DFT results

[HSEsol] (010)-oriented orthorhombic Ba1 Bi2 O6 surface [Fddd, orthorhombic], thickness t = 8.1 Å: theoretical minimum direct band gap = 2.892 eV; vs experiment: bulk Ba1 Bi2 O6 (P-31m): optical gap 1.93 eV (diffuse reflectance)
[r2SCAN+SOC] monoclinic N1 Pt1 V3 [C2/m, monoclinic]: density of states within about 0.2 eV of the Fermi energy = 0.807 states/eV per atom
[WC] monoclinic Au1 Cu1 Sr2 [P21/m, monoclinic]: density of states within about 0.4 eV of the Fermi energy = 0.504 states/eV per atom
[HSE06] HfNi2Si2 [I4/mmm], Pb substituting for Ni, 10% Pb: density of states within about 0.4 eV of the Fermi energy = 0.270 states/eV per atom
[PET-MAD-S 1.6 (machine-learned potential)] orthorhombic Al2 As3 B3 Sb2 [Imm2, orthorhombic]: cell volume per atom = 19.0 A^3/atom
[PBEsol+SOC] tetragonal Al2 S3 [I41md, tetragonal]: theoretical largest energy gap near the Fermi level = 3.097 eV, theoretical energy separation between the highest filled and lowest empty states = 3.097 eV; vs experiment: Al2 S3 (wurtzite): band gap 4.1 eV (298 K)
[r²SCAN] monoclinic Al4 N3 P1 [Pm, monoclinic], O dopant on a N site (site 2 of 3), 1 of 12 replaced: cell parameter a = 5.329 Å, b lattice parameter = 3.291 Å, lattice parameter c = 5.706 Å, average bond length at the dopant site (4 nearest neighbors) = 1.979 Å, volume change per atom = 0.507 %
[r²SCAN] tetragonal Al1 In1 Li2 Se4 [I-42m, tetragonal], neutral Li vacancy, 40-atom simulation cell: theoretical largest energy gap near the Fermi level = 1.813 eV, theoretical energy separation between the highest filled and lowest empty states = 0.000 eV
[PBEsol] monoclinic Al2 In3 N1 P4 [Cm, monoclinic], neutral In vacancy (next to 4 P), 30-atom simulation cell (remark: doubtful: the moment doesn't fit the electron count, so bands are partly filled on this k-mesh): total magnetization of the cell = 0.888 μ_B, largest local spin magnetic moment μ_spin = 0.171 μ_B
[PBEsol] (11-20)-oriented rhombohedral Au1 Mn2 N1 surface [R-3m, rhombohedral], thickness t = 7.2 Å: surface formation energy = 1.90 J/m2
[r²SCAN] orthorhombic C1 Hf1 Ti2 [Cmmm, orthorhombic]: density of states within about 0.2 eV of the Fermi energy = 0.714 states/eV per atom, ⟨vF⟩ = 3.104 10⁵ m/s
[PBEsol] tetragonal S1 Se1 Te2 Zn4 [I-4, tetragonal], neutral Te vacancy (site 1 of 2), 32-atom cell, chemical potentials of the pure elements: ΔEf = 2.97 eV